Computed values

| compound | functional | minimum Rh-Rh bond length between adsorbate and surface [Å] | shortest C–Rh bond length between adsorbate and surface [Å] | intra-adsorbate Rh–C bond length [Å] | intra-adsorbate C–O bond length [Å] |
|---|---|---|---|---|---|
| Rh(CO)_ads on rhodium (100) | rev-vdW-DF2 | 2.54 | 2.09 | 2.00 | 1.20 |